DFT results

Crystal; Case; Method; Remark; Initial-state Zn 1s binding-energy shift (relative to its element's mean in the defect-free film) [eV]; Initial-state Zn 1s binding-energy shift (relative to the same atom without the defect) [eV]
a-In-Zn-O (cation ratio In:Zn = 1:2); "Zn atom (bonded to 4 O; to 5 O without the defect; 3.87 Å from the defect) at an O vacancy holding one H (charge -1; as H on metal; the missing O was bonded to 4 Zn; nearest metals Zn at 1.7 Å, Zn at 1.8 Å, Zn at 2.3 Å, Zn at 3.2 Å and Zn at 3.4 Å)"; r2SCAN; "not checked against measurements; a learned potential made the glass; it may ionize in a larger cell; metals trap two of the electrons, and in HSE06 such forms are almost never as stable as charge +1; includes a lasting rearrangement of the glass; without the cell's charged background, about 0.2 eV higher per unit of positive charge; with the core hole its sign may differ"; 0.22; 0.14
a-Ga-Zn-O (cation ratio Ga:Zn = 1:5); "Zn atom (bonded to 4 O; 2.48 Å from the defect) at an O vacancy holding two H (charge +2; as one H on metal and a hydroxyl; the missing O was bonded to 1 Ga and 3 Zn; nearest metals Ga at 1.8 Å, Zn at 1.9 Å, Zn at 2.5 Å, Ga at 3.2 Å and Zn at 3.2 Å)"; r2SCAN; "not checked against measurements; a learned potential made the glass; without the cell's charged background, about 0.2 eV higher per unit of positive charge; with the core hole its sign may differ"; -0.22; 0.14
InGaZnO4 in the amorphous state; "Zn atom (bonded to 4 O; 3.90 Å from the defect) (the lower in shift of 2 such) at an O vacancy holding one H (charge -1; as H on metal; the missing O was bonded to 2 In, 1 Ga and 1 Zn; nearest metals In at 1.8 Å, Zn at 1.9 Å, Ga at 2.3 Å, In at 2.6 Å and Zn at 3.0 Å)"; r2SCAN; "not checked against measurements; a learned potential made the glass; it may ionize in a larger cell; metals trap two of the electrons, and in HSE06 such forms are almost never as stable as charge +1; without the cell's charged background, about 0.2 eV higher per unit of positive charge; with the core hole its sign may differ"; -0.27; -0.28
a-Ga-Zn-O (cation ratio Ga:Zn = 1:2); "Zn atom (bonded to 4 O; 3.72 Å from the defect) at an O vacancy (charge 0; the missing O was bonded to 1 Ga and 2 Zn; nearest metals Zn at 1.3 Å, Ga at 1.6 Å, Zn at 2.2 Å, Zn at 3.4 Å and Ga at 3.4 Å)"; r2SCAN; "not checked against measurements; a learned potential made the glass; with the core hole its sign may differ"; -0.06; -0.04